{"formula": "bare Ru(0001) surface", "case": "reaction Hf(NMe2)4 → C8H23HfN4* + H* (by C-H scission; Hf(NMe2)4 = tetrakis(dimethylamido)hafnium) at a full inhibitor layer of butylphosphonic acid (bound by BuPO3H2 → PC4H10O3* + ½ H2; 5.7 per nm²), slab cell with a surface area of 1.57 nm²", "xc": "r2SCAN+rVV10", "remark": "not checked against measurements; a surface atom is drawn up, over an unknown barrier; from a constrained structure, not a true saddle; its electronic state is in doubt; the reference layer relaxed to a lower form", "apparent activation energy relative to the separated reactants [eV]": 8.15, "Ea from the adsorbed state [eV]": 8.83, "ETS(inhibited) − ETS(uninhibited), each at its best site [eV]": 11.73}
{"formula": "bare TiN(100) slab", "case": "reaction Mo(PhEt)2 → C16H19Mo* + H* (by C-H scission, on the surface's metal atoms; Mo(PhEt)2 = bis(ethylbenzene)molybdenum) at a full inhibitor layer of 3-hexyne (bound by hexyne → C6H9* + ½ H2; 2.8 per nm²), less one molecule per cell,, slab cell with a surface area of 1.78 nm²", "xc": "rev-vdW-DF2//r2SCAN+rVV10", "remark": "not checked against measurements; a structure isn't fully relaxed; an unconfirmed saddle", "apparent activation energy relative to the separated reactants [eV]": 0.67, "ETS(inhibited) − ETS(uninhibited), each at its best site [eV]": 0.48}